Simulation summary

[r²SCAN] La2Ir4CuGa3 [P-4m2]: lanthanum 5d occupation number per atom = 2.0, barycentre of the filled part of the La 5d band referenced to the Fermi energy = -2.87 eV, lanthanum 4f occupation number per atom = 0.2, barycentre of the filled part of the La 4f band referenced to the Fermi energy = -1.88 eV, iridium 5d occupation number per atom = 8.1, barycentre of the filled part of the Ir 5d band referenced to the Fermi energy = -2.42 eV
[r2SCAN+rVV10 shifted to the HSE06 gap] CuZnCl4 [P-1, no. 2]: refractive index for 589 nm light polarised at an angle of 47° to the a-axis = 1.80, 589 nm refractive index for polarization 51° off the c-axis = 1.99, refractive index n at 32° from [010] (λ = 589 nm) = 2.13
[r2SCAN+rVV10] Tl2Ag2SnTe4 [Fmm2, no. 42]: mean net atomic charge of Tl from Bader analysis = 0.49 e, mean net atomic charge of Ag from Bader analysis = 0.13 e, mean net atomic charge of Sn from Bader analysis = 0.79 e, mean net atomic charge of Te from Bader analysis = -0.51 e
[HSE06] KSnCl2F [P2_1/m, no. 11]: calculated minimum vertical gap between the valence and conduction bands = 4.26 eV, calculated Eg (with SOC) = 3.93 eV, calculated lowest direct energy gap with spin–orbit effects = 4.23 eV
[r²SCAN] Zr4RhCu3 [R-3m, no. 166]: wavelength of the reflectance dip = 420 nm, minimum reflectance of the dip = 33 %
[r2SCAN + SOC] Mg5CdO6 [C2/m, no. 12]: magnitude of the valence-band spin splitting = 0.00 meV, linear-in-k valence-band spin-splitting parameter = 0.00 eV Å, SOC-induced conduction-band spin splitting = 0.00 meV, CB spin-splitting coefficient α = 0.00 eV Å
[r²SCAN] KTaP2O6(P2O7) [P2_12_12_1, no. 19]: mean net atomic charge of K from Bader analysis = 0.90 e, mean net atomic charge of Ta from Bader analysis = 3.18 e, mean net atomic charge of P from Bader analysis = 3.88 e, mean net atomic charge of O from Bader analysis = -1.51 e
[r²SCAN] Cu2Ag3Au2 [Cmmm]: average volume of copper atoms by Bader partitioning = 11.3 Å3, average volume of silver atoms by Bader partitioning = 16.5 Å3, average volume of gold atoms by Bader partitioning = 19.1 Å3
[r²SCAN] CuAu2 [I4/mmm, no. 139]: DOS at EF with SOC = 0.28 per eV per atom
[r²SCAN] Mn2Pd8Zn [C2/m, no. 12]: Drude plasma frequency = 3.44 eV, Fermi velocity vF (rms) = 3.56 ×10⁵ m/s, product of resistivity and mean free path = 18.6 ×10⁻¹⁶ Ω m², lowest free-carrier plasma energy = 3.13 eV, maximum plasma energy ħω_p = 3.88 eV, ρλ product along the best axis = 15.4 ×10⁻¹⁶ Ω m²
[r2SCAN+U] Nb3MoO8 [Cm, no. 8]: max. atomic-sphere spin moment ms = 1.60 μ_B
[r2SCAN+rVV10] La3Se4 [I-43d]: elastic stiffness C11 = 110 GPa, elastic stiffness C12 = 53.5 GPa, elastic stiffness C44 = 27.1 GPa